Computed values

r2SCAN+rVV10 predicts that a short-circuited TiN(111)/Hf0.5Zr0.5O2(001)/TiN(111) capacitor with a polar Pca2_1 film and Ti-terminated electrodes (8 cation planes thick, ordered alloy, rock-salt TiN strained to fit the film, abrupt single-domain model, polarization counted from cubic fluorite, with Ti in place of all the outermost cations at its top interface, polarized away from the top interface) (remark: not checked against measurements; the film became distorted at an interface; the reference film became distorted at an interface) has a top-contact Schottky barrier for electrons minus that of the stoichiometric contact of 0.36 eV.
r2SCAN ΔSCF on r2SCAN+rVV10 geometries predicts that a C atom (bonded to H and 2 C, and to Ta of the surface; C-C 1.45 to 1.46 Å, C-surface Ta 2.36 Å; one of 2 alike) of intact adsorbed CoCp2 on bare cubic TaN(100), distorted (coverage 0.65 per nm²) (remark: not checked against measurements; the thin slab distorts; the surface is metastable, as it has a lower form; partly dissociated, with a bond stretched by over 18%; the slab is probably too thin, so it may be 0.4 eV off) has an EB(C 1s) + Φ(adsorbate-free surface) − EB(C 1s of C bonded to 4 H in gas-phase CH4) of -3.49 eV, a carbon 1s chemical shift (initial-state part, relative to carbon bonded to 4 H in CH4 vapour, after adding the work function of the surface without adsorbates) of 0.37 eV and a final-state (FS) term of the C 1s CLS (ref. C bound to 4 H in CH4 gas, adsorbate-free surface WF added) of -3.86 eV.
r2SCAN with HSE06 band edges gives a beryllium substitutional on hafnium (Be_Hf) in HZO [Cmmm, No. 65] (remark: the host's gap may be too narrow; the carriers probably lie mostly on the host's atoms) a (2+/1+) CTL above the VBM of 1.01 eV and a (2+/1+) CTL below the CBM of 4.28 eV.
optB88-vdW//rev-vdW-DF2 predicts that the reaction Ti(N(CH3)2)4* → Ti(N(CH3)2)3* + N(CH3)2* on Si-terminated C54-TiSi2(111) precovered with 5.5 I per nm² (1.82 nm² cell) (remark: the same calculation in rev-vdW-DF2 missed its lab check on clean surfaces' barriers; the barrier may be too high, as the path starts above the reactants' lowest state; the layer rearranges into a higher form than its reference, and a lower one may exist) has an activation energy (Ea) relative to the adsorbed reactant state of 0.33 eV.
PBE0-D3(BJ)/SMD//B3LYP-D4 predicts that Ge-N scission by HF at an oxidized Ge nitride surface (aqueous, cluster model GeF3-NH2) (associative attack at 1 molar etchant, with 3 more water molecules included explicitly) (remark: this method missed its lab check) has a ΔG_TS4 relative to infinitely separated reactants (Ge-N broken, 3 H transferred), 25 °C of -0.5 kJ/mol and a product-complex free energy at 25 °C, referenced to the free reactants of -84.2 kJ/mol.
HSE06 on r2SCAN geometries predicts that Al on Zn's site at the threading edge (a-type) dislocation in zinc(II) oxide [P63mc, No. 186] (Burgers vector 1/3⟨11-20⟩, line along [0001], glide plane (1-100), core structure: 8 ring, one defect per 10.4 Å of line) (remark: the same calculation in r2SCAN missed its lab check in Si) has a defect–dislocation interaction energy at defect charge q = +1, with attraction counted as positive of 0.44 eV.
r2SCAN with half a core hole predicts that an O atom (of a hydroxyl; neighbours In at 2.17 Å (which has 5 O), In at 2.33 Å (6 O), In at 2.34 Å (5 O); H at 0.970 Å; 0.97 Å from the defect) at interstitial H (charge +1; as a hydroxyl; nearest metals In at 2.5 Å, In at 2.5 Å, In at 2.6 Å, In at 2.7 Å and In at 3.5 Å) in indium zinc oxide (amorphous, 1 In per 2 Zn) (broadened by 1 eV, energy scale aligned to the experimental peak of ZnO) (remark: not checked against measurements; a learned potential made the glass; includes a lasting rearrangement of the glass) has an O K-edge σ_abs at peak 1 of 3 of 1.00 Mb, a maximum cross-section σ_max of O K-edge absorption peak 2 of 3 of 1.05 Mb and an absolute height of the 3rd of 3 oxygen K-edge absorption peaks of 0.44 Mb.
PBEsol (partly with r2SCAN force constants) + T-matrix and Boltzmann transport predicts that an arsenic interstitial defect (As_i) in indium gallium zinc oxide [R3m, No. 160] (ordered approximant, 1e20 defects/cc, each with charge +3, excl. free-carrier scattering, directional avg.) (remark: the same calculation in r2SCAN missed its lab check on dopants that give free carriers; the defect's scattering is probably a little low; the real, disordered material conducts heat much less well; rough, as an atom is too loosely held to be harmonic) has a lattice thermal conductivity κL at 300 K with the defect modeled as a massless force-constant perturbation of 11.3 W m⁻¹ K⁻¹.